| Formula | Symmetry | System | Method | Remark | Result |
|---|---|---|---|---|---|
| MoC | P6̄m2 | silver diffusion by exchange with a vacancy, substitutional on the C site, paired with V_C | HSE06 on r2SCAN geometries | not checked against measurements; an upper bound; a hybrid on so coarse a k-mesh is unreliable in a metal; activation energies built on it missed their lab check | migration barrier within the (001) plane 3.12 eV |
| rutile-phase TiO₂(110) without adsorbates | - | reaction H2S → SH* + H* (dissociative adsorption), surface cell area 1.15 nm² | r2SCAN+rVV10 | sensitive to the slab's thickness | ΔE_ZPE of the intrinsic activation barrier (adsorbed state → TS) -0.08 eV; ZPE contribution to the saddle-point energy relative to the separated reactants 0.00 eV; zero-point energy correction to the adsorption energy before reaction 0.07 eV; ZPE correction to the reaction energy, separated reactants → product 0.12 eV |